DFT results

1. Ag2InGaSe4 (space group Ama2): PW91 enthalpy of formation -0.37 eV atom⁻¹
2. ilmenite-type NiTiO3: GGA-PBE enthalpy of formation -2.10 eV atom⁻¹ [measured: formation enthalpy -1202.4 kJ/mol (298 K)]
3. dolomite-type MgCdC2O6 (space group R-3): GGA-PBE enthalpy of formation -1.73 eV atom⁻¹
4. CaMgNF (space group I-4m2): WC enthalpy of formation -2.09 eV atom⁻¹
5. Hf2GeSiO8 (space group Pm): GGA-PBEsol enthalpy of formation -2.86 eV atom⁻¹
6. Cd2InN (space group Cmcm): GGA-PBE enthalpy of formation 0.44 eV atom⁻¹
7. LuAl3O6 (space group R3): GGA-PBEsol (remark: doubtful: it includes the strain energy of another functional's geometry) enthalpy of formation -3.12 eV atom⁻¹
8. Sn2W2Se5Te3 (space group P3m1): MACE-MPA-0 (machine-learned potential) (remark: doubtful: it includes the strain energy of another functional's geometry) enthalpy of formation -0.14 eV atom⁻¹
9. AuAgIn (space group F-43m): r²SCAN (remark: doubtful: it includes the strain energy of another functional's geometry) enthalpy of formation -0.11 eV atom⁻¹
10. Mg2CdWTe6 (space group Pmmn): SCAN (remark: doubtful: it includes the strain energy of another functional's geometry) enthalpy of formation -0.10 eV atom⁻¹
11. B4N3P (space group Cm): GGA-PBE enthalpy of formation -0.57 eV atom⁻¹
12. InGaAlN3 (space group P3m1): MACE-MPA-0 (machine-learned potential) enthalpy of formation -0.56 eV atom⁻¹